monoclinic Hf2TaNi2Si3 in Cm, biaxially strained by -2.4% in the (001) plane | TPSS | DOS near EF (about ±0.4 eV) 0.419 states/eV per atom
hexagonal WV2ReS8 in P-6m2, fixed WMo2ReS8 cell | vdW-DF-C09 | DOS near EF (about ±0.4 eV) 0.560 states/eV per atom | spin polarisation near the Fermi level -2.63 % | highest spin magnetic moment among all atomic sites 0.377 μ_B
trigonal Mo4Cr4CN7 in P3m1, biaxially strained by +1% in the (0001) plane | r2SCAN (remark: doubtful) | DOS near EF (about ±0.4 eV) 0.579 states/eV per atom
monoclinic W2TiTaO8 in Cm, fixed W2TiVO8 cell | revTPSS | DOS near EF (about ±0.4 eV) 0.179 states/eV per atom
HfSi in Pnma, on the lattice of TiSi | r2SCAN | DOS near EF (about ±0.4 eV) 0.204 states/eV per atom
CdSe in Fm-3m, started as rocksalt | PBE+D3(BJ) (remark: doubtful) | DOS near EF (about ±0.4 eV) 0.167 states/eV per atom
hexagonal V5Si3 | PBE | DOS near EF (about ±0.4 eV) 0.936 states/eV per atom | highest spin magnetic moment among all atomic sites 0.000 μ_B | spin polarisation near the Fermi level 2.70 %
orthorhombic Fe2PtPd in Pmm2 | LDA | DOS near EF (about ±0.4 eV) 0.866 states/eV per atom | spin polarisation near the Fermi level -45.86 % | highest spin magnetic moment among all atomic sites 3.005 μ_B